Formula & Symmetry & Theory & Formation energy [eV/atom] \\
\hline
tetragonal Ta$_5$VW$_4$ & P4/mmm & r²SCAN & -0.08 \\